Calculated properties

Q: What does GGA-PBE give for a neutral Hg vacancy in CdHgTe2 (space group R3m) (28-atom cell) (remark: doubtful)?
A: The net spin magnetization integrated over the cell is 0.011 μ_B.

Q: What does GGA-PBEsol give for Fe_Zn (site 1 of 2) in ordered Mg0.2Zn0.8O (space group Imm2, orthorhombic) (doped with 12.5% iron) (remark: doubtful: the moment doesn't fit the electron count, so bands are partly filled on this k-mesh)?
A: The net spin magnetization integrated over the cell is 4.282 μ_B and the maximum site-projected spin moment is 3.288 μ_B.

Q: What does r²SCAN give for neutral V_Ga in rhombohedral gallium(III) fluoride (cell size N_atoms = 32) (remark: doubtful)?
A: The net spin magnetization integrated over the cell is 1 μ_B.

Task: estimate the r2SCAN+rVV10 result for Co_Ag in KAgO (space group I4/mmm, tetragonal) (1 of 12 replaced).
Answer: net spin magnetization integrated over the cell 2 μ_B and maximum site-projected spin moment 1.710 μ_B

Q: What does PBE0 give for S_F in calcium difluoride (CaF2) (space group Fm-3m, cubic) (1 of 16 replaced)?
A: The net spin magnetization integrated over the cell is 1 μ_B and the maximum site-projected spin moment is 0.513 μ_B.

Q: What does HSE give for Al_Mg in wurtzite magnesium telluride (space group P63mc, hexagonal) (1 of 18 replaced) (remark: doubtful)?
A: The net spin magnetization integrated over the cell is 1 μ_B.

Task: estimate the r2SCAN+D3(BJ) result for Cd_Na (9-fold site) in hexagonal trisodium antimonide (space group P63/mmc, hexagonal) (1 of 18 replaced) (remark: doubtful).
Answer: net spin magnetization integrated over the cell 0.239 μ_B and maximum site-projected spin moment 0.013 μ_B

Q: What does vdW-DF-cx give for Nb_Zr (site 1 of 2) in ordered Hf0.25Zr0.75O2 (space group P-42m, tetragonal) (1 of 6 replaced)?
A: The net spin magnetization integrated over the cell is 1 μ_B and the maximum site-projected spin moment is 0.749 μ_B.

Task: estimate the GGA-PBEsol result for Sb substituting for Ge in GeSi2N4 (space group P21/m) (1 in 4).
Answer: net spin magnetization integrated over the cell 0.962 μ_B and maximum site-projected spin moment 0.166 μ_B

Task: estimate the GGA-PBE result for neutral V_Ta in M'-type yttrium orthotantalate (cell size N_atoms = 24).
Answer: net spin magnetization integrated over the cell 5 μ_B and maximum site-projected spin moment 0.887 μ_B

Task: estimate the r²SCAN result for Te substituting for I in RbNaHI (space group P4mm) (12.5% Te).
Answer: net spin magnetization integrated over the cell 1 μ_B and maximum site-projected spin moment 0.383 μ_B

Task: estimate the PBE+D3(BJ) result for Zn_Ga (site 4 of 8) in ordered GaSe0.5S0.5 (space group P3m1, trigonal) (doped with 4.17% zinc) (remark: doubtful).
Answer: net spin magnetization integrated over the cell 0.124 μ_B and maximum site-projected spin moment 0.013 μ_B

Q: What does GGA-PBE give for neutral V_Ga in ordered Al0.5Ga0.5P (space group P-4m2, tetragonal) (cell size N_atoms = 32) (remark: doubtful: the moment doesn't fit the electron count, so bands are partly filled on this k-mesh)?
A: The net spin magnetization integrated over the cell is 1.889 μ_B and the maximum site-projected spin moment is 0.169 μ_B.

Q: What does PBE+D3(BJ) give for a neutral N vacancy (site 1 of 2) in HfTiN2Cl2 (space group Pmm2) (24-atom cell) (remark: doubtful: the moment doesn't fit the electron count, so bands are partly filled on this k-mesh)?
A: The net spin magnetization integrated over the cell is 0.556 μ_B and the maximum site-projected spin moment is 0.136 μ_B.

Task: estimate the GGA-PBEsol result for Cu_Mg in rutile magnesium difluoride (space group P42/mnm, tetragonal) (1 of 8 replaced).
Answer: net spin magnetization integrated over the cell 1 μ_B and maximum site-projected spin moment 0.742 μ_B

Task: estimate the r²SCAN result for Br_S (site 2 of 4) in ordered W0.5Mo0.5SeS (space group P3m1, trigonal) (1 of 12 replaced) (remark: doubtful).
Answer: net spin magnetization integrated over the cell 0.386 μ_B and maximum site-projected spin moment 0.076 μ_B